r²SCAN gives PbSn2ZnSe2S2 (space group Cm) a calculated VBM–CBM gap of 1.2 eV.
HSE predicts that LaSeCl (space group F-43m) has a calculated direct band gap of 4.296 eV and a median photon energy of the optical transitions of 6.849 eV.
r²SCAN gives stannite Cu2ZnGeSe4 (space group I-42m) (strained +1.8% in shear between [001] and [100]) a total energy per atom referenced to zero strain of 0.919 meV per atom and a shear stress τ of 0.754 GPa.
vdW-DF-cx predicts that FeGaGe (space group F-43m) has a ΔHf of 0.1 eV atom⁻¹.
r²SCAN predicts that Ca2ScNbO6 (space group Fm-3m) has a conduction-band effective mass of 0.61 m₀.
Hartree-Fock+SOC gives Ge2Bi2Te3Se3 (space group Cm) a calculated VBM–CBM gap of 4.4 eV.
r²SCAN gives Al8P4As3Sb (space group P3m1) a unit cell dimension a of 3.976 Å, a c lattice constant of 26.20 Å, a D_calc of 3.177 g/cm^3, an avg. NN distance rNN of 2.414 Å, a shortest bond length from Sb to its first coordination sphere of 2.555 Å and a d_max from Sb to its first coordination shell of 2.653 Å.
r²SCAN gives Pd5Ge (space group C2/m) (remark: without LO-TO splitting) an ω_max(Γ) of 239 cm^-1.
rVV10 gives Ir4S3OCl4 (space group P3m1) a C33 of 35.41 GPa, a C44 of 10.96 GPa, a highest Γ-point phonon frequency of the simulation cell of 456.8 cm^-1 and a Poisson's ratio (Voigt–Reuss–Hill average) of 0.288.
HSE predicts that Ca2Na2SeTeF2 (space group P4mm) has a calculated VBM–CBM gap of 2.4 eV.
r²SCAN predicts that CdZnAl2In2O8 (space group Cm) (remark: doubtful) has a hole effective mass mh* harmonically averaged over directions of 1.472 m₀.
GGA-PBEsol predicts that In7P6Sb (space group R3m) (strained +4.5% in shear between [1-100] and [11-20]) has a total energy per atom referenced to zero strain of 5.014 meV per atom and a shear stress τ of 1.413 GPa.
r²SCAN+D4 predicts that wurtzite-derived Zn2PN3 (+2% biaxial strain parallel to (010)) has an ε∞ (isotropic average) of 5.083 and a mean long-wavelength refractive index of 2.255.
GGA-PBEsol predicts that ordered MgS0.5Te0.5 (space group I-42d) (at a pressure of 3 GPa) has a volume per atom of 26 Å³/atom.
WC predicts that Ba2SrS3 (space group P-3m1) has a lowest q = 0 optical phonon frequency ν_opt (minus sign if imaginary) of 68.98 cm^-1.
GGA-PBEsol predicts that BeZn4Te5 (space group I-4m2) has a bulk modulus B0 of 52 GPa.